{"formula": "Sn2CaTe3(11-20) slab", "sg": "P-3m1", "case": "4.5 Å thick", "xc": "SOGGA", "remark": "doubtful: it includes the strain energy of another functional's geometry", "E_surf [J m-2]": 0.32}
{"formula": "NaPdTl2F6", "sg": "I4/mmm", "case": "(100) surface, 11.9 Å film", "xc": "BEEF-vdW", "work function [eV]": 5.76}
{"formula": "Y2Pt4InGe3", "sg": "C222", "case": "Si substituting for Ge (8-fold site), 1 in 9", "xc": "DFT-PBEsol", "energy of substitution [eV]": -0.20}
{"formula": "luzonite Cu3AsS4", "case": "point defect Sn_Cu (site 1 of 2), 1 in every 12 substituted", "xc": "DFT (r2SCAN)", "D(E) averaged from about 0.4 eV below to about 0.4 eV above E_F [states/eV per atom]": 0.380}
{"formula": "Cu2YLiP2(10-10) slab", "sg": "P-3m1", "case": "13.6 Å thick", "xc": "DFT (r2SCAN)", "average nearest-neighbor distance [angstrom]": 2.394, "film thickness measured between the outermost atomic centers [angstrom]": 12.55, "smallest interatomic separation [angstrom]": 2.193}
{"formula": "Rh2MnTi(110) slab", "sg": "P4/mmm", "case": "6.5 Å thick", "xc": "PBEsol+SOC", "D(E) averaged from about 0.2 eV below to about 0.2 eV above E_F [states/eV per atom]": 0.777, "maximum atom-resolved spin moment [Bohr magnetons]": 3.820, "max. abs. orbital moment on a single atom [Bohr magnetons]": 0.032}
{"formula": "Mg2SeI2", "sg": "P-3m1", "case": "sheet, 2 layers", "xc": "rVV10", "theoretical minimum vertical band gap [eV]": 2.742}
{"formula": "SiSb4Te7", "sg": "P-3m1", "case": "point defect Cl_Te (site 4 of 4), 1 in every 28 substituted", "xc": "r2SCAN+rVV10", "cell parameter a [angstrom]": 4.262, "c-axis length [angstrom]": 23.89, "average of the 6 shortest interatomic distances from the doping site [angstrom]": 3.090, "change in average atomic volume [%]": -0.188}
{"formula": "Po2Bi2S", "sg": "R-3m", "case": "sheet, 1 layer", "xc": "HSEsol", "conduction band minimum below the vacuum level [eV]": 4.27}
{"formula": "Cu2LaP2", "sg": "I4/mmm", "xc": "DFT (r2SCAN)", "average volume per atom [A^3/atom]": 17.1}
{"formula": "breyite (calcium metasilicate)", "sg": "P-1", "xc": "DFT (r2SCAN)", "theoretical largest E_g near the Fermi energy [eV]": 5.549, "theoretical HOMO-LUMO gap [eV]": 5.549}
{"formula": "AgNa2SbBr6", "sg": "R3", "case": "point defect I_Br (site 1 of 2), 1 in every 24 substituted", "xc": "DFT (r2SCAN)", "energy of substitution [eV]": 0.47}